First-principles data

aqueous reaction Si(NH2)F2-N(SiH3)2 + HF + HCl (Si–N cleavage, silicon nitride cluster model), extra explicit H2O: 3, etchant: 1 mol/L, preassociated, mechanism: associative by PBE0-D3(BJ)/SMD//B3LYP-D4 (remark: this method missed its lab check; in ωB97M-V/SMD it lies below a neighboring minimum, so is no barrier from that side) → free energy of TS1 (Si–F formation with H transfer) relative to the isolated reactants at 25 °C 19.8 kJ/mol, Gibbs free energy change at 25 °C from the isolated reactants to the third transition state (transfer of hydrogen) -32.5 kJ/mol
Ge–Ge bond scission by OH⁻ in water for the germanium model cluster Ge(GeH3)2F–GeH3, explicit solvation by 3 further H2O, 1 mol dm⁻³ etchant, by an associative mechanism by ωB97M-V/C-PCM//B3LYP-D4 (remark: this method missed its lab check; no saddle was found, so a constrained structure stands in for it) → Gibbs free energy of the first transition state (Ge-O bond formation) relative to the separated reactants at 25 °C 36.7 kJ/mol, free energy of the Ge–Ge cleavage transition state TS2 at 25 °C relative to the reactants at infinite separation 54.0 kJ/mol
H3PO4-assisted hydrolysis of the Si–N bond in the silicon nitride cluster model Si(NH2)3-NH2 in aqueous solution, explicit solvation by 3 further H2O, 1 mol dm⁻³ etchant, by an associative mechanism by ωB97M-V/C-PCM//B3LYP-D4 (remark: this method missed its lab check) → Gibbs free energy of the first transition state (Si-O bond formation) relative to the separated reactants at 25 °C 21.1 kJ/mol, ΔG of the first intermediate (adduct) vs. separated reactants at 25 °C 9.3 kJ/mol, ΔG(separated reactants → adduct Int2) at 25 °C -62.2 kJ/mol, Gibbs energy ΔG at 25 °C of the third intermediate (an adduct) referenced to infinitely separated reactants -56.2 kJ/mol, Gibbs free energy change at 25 °C from the isolated reactants to the third transition state (transfer of hydrogen) -41.1 kJ/mol
Si–Si hydrolysis of SiH(OH)2-SiH3 (silicon cluster model, aqueous, NH3-assisted), explicit solvation by 3 further H2O, 1 mol dm⁻³ etchant, by an associative mechanism by ωB97M-V/C-PCM//B3LYP-D4 (remark: this method missed its lab check; in ωB97M-V/SMD it lies below a neighboring minimum, so is no barrier from that side) → Gibbs free energy of the first transition state (Si-O bond formation) relative to the separated reactants at 25 °C 46.5 kJ/mol, ΔG of TS2 vs. separated reactants (H transfer, 25 °C) 48.3 kJ/mol
the aqueous oxidation of the Si-H bond of SiH2(NH2)-H (a cluster model of hydrogen-rich nitride or polysilazane) by peracetic acid, 3 further explicit waters, etchant at 1 mol/L, multistep oxidation by ωB97M-V/C-PCM//B3LYP-D4 (remark: this method missed its lab check; no saddle was found, so a constrained structure stands in for it) → Gibbs free energy of the first transition state (Si-O bond formation) relative to the separated reactants at 25 °C 45.1 kJ/mol
the aqueous oxidation of the Si-C bond of Si(OH)F2-CH2SiH3 (a cluster model of SiC or SiCO) by peracetic acid, 3 further explicit waters, etchant at 1 mol/L, multistep oxidation by r2SCAN-D4/SMD//B3LYP-D4 (remark: this method missed its lab check; in ωB97M-V/SMD it lies below a neighboring minimum, so is no barrier from that side) → free energy of TS1 (Si–O formation with H transfer) relative to the isolated reactants at 25 °C 39.6 kJ/mol
the aqueous cleavage of the Hf-O bond of Hf(OH)3-OSi(OH)3 (a cluster model of a silicate of Hf) by H3PO4, 3 further explicit waters, etchant at 1 mol/L, a path on which the metal first binds the new group by PBE0-D3(BJ)/SMD//B3LYP-D4 (remark: this method missed its lab check; includes the metal's uptake of water; the metal may hold too few waters; forms with a further bridge, which can be much lower, were left out) → Gibbs free energy of the first transition state (Hf-O bond formation) relative to the separated reactants at 25 °C -21.9 kJ/mol, ΔG of the product complex vs. separated reactants (25 °C) -60.2 kJ/mol
the aqueous cleavage of the Ge-O bond of Ge(GeH3)3-OGeH3 (a cluster model of germanium's native oxide) by F⁻, 3 further explicit waters, etchant at 1 mol/L, associative path by PBE0-D3(BJ)/SMD//B3LYP-D4 (remark: this method missed its lab check; no saddle was found, so a constrained structure stands in for it) → Gibbs free energy of the first transition state (Ge-F bond formation) relative to the separated reactants at 25 °C 69.8 kJ/mol, relative free energy of TS2 at 25 °C (Ge-O cleavage, separated reactants taken as zero) 84.0 kJ/mol
oxidation of the Si-H bond of Si(SiH3)2F-H by H2O2 in NH3-containing aqueous solution, Si(SiH3)2F-H modelling Si, 3 additional explicit water molecules, 1 M preassociated etchant, stepwise oxidation by LC-ωPBE-D3(BJ)/SMD//B3LYP-D4 (remark: this method missed its lab check; no saddle was found, so a constrained structure stands in for it) → free energy of TS1 (Si–O formation with H transfer) relative to the isolated reactants at 25 °C 34.6 kJ/mol
aqueous-phase reaction of F⁻ with SiH2(OSiH3)–OSiH3 (HSQ cluster model) that breaks the Si–O bond, explicit solvation by 3 further H2O, 1 mol dm⁻³ etchant, by an associative mechanism by ωB97M-V/SMD//B3LYP-D4 (remark: this method missed its lab check; no saddle was found, so a constrained structure stands in for it) → Gibbs free energy of the first transition state (Si-F bond formation) relative to the separated reactants at 25 °C 49.3 kJ/mol, relative free energy of TS2 at 25 °C (Si-O cleavage, separated reactants taken as zero) 68.0 kJ/mol